Within r2SCAN+rVV10 with HSE06 band edges, a film of tetragonal NbP(001) on β-In$_{2}$S$_{3}$(001) (remark: this method failed a lab check: a barrier's change between two metals on one substrate) is found to have an n-type barrier height of 0.11 eV and a p-type barrier height of 1.82 eV.

Pm-3m HoMg(111) on R-3c AlF3(0001) was studied in r2SCAN+rVV10 with HSE06 band edges (remark: this method failed a lab check: a barrier's change between two metals on one substrate; 4f levels left out), where its n-type barrier height equals 1.92 eV and its p-type barrier height equals 8.83 eV.

Within r2SCAN with HSE06 band edges, CuGa$_{2}$/β-Ga$_{2}$O$_{3}$(010) (remark: this method failed its lab check) is found to have an n-type barrier height of 0.58 eV and a p-type barrier height of 3.61 eV.

Within r2SCAN with HSE06 band edges, ZrIr3 on In2AsP(110) (remark: this method failed its lab check) is found to have an n-type barrier height of -0.03 eV and a p-type barrier height of 0.78 eV.

P63/mmc C(0001) on F-43m NbRuSb(110) was studied in r2SCAN+rVV10 with HSE06 band edges (remark: this method failed a lab check: a barrier's change between two metals on one substrate), where its n-type barrier height equals 0.59 eV and its p-type barrier height equals 0.40 eV.

Within r2SCAN with hybrid band edges, amorphous TiZnO3 on GaN (remark: a learned potential made the glass; this method failed a lab check: barrier for electrons) is found to have an electron tunneling barrier of 1.03 eV.

FeB$_{4}$/c-BN(110) was studied in r2SCAN with HSE06 band edges (remark: this method failed its lab check), where its n-type barrier height equals 2.93 eV and its p-type barrier height equals 2.85 eV.

Within r2SCAN with HSE06 band edges, ScCu$_{2}$Ga/3C-SiC(100) (remark: this method failed its lab check) is found to have an n-type barrier height of 0.61 eV and a p-type barrier height of 1.61 eV.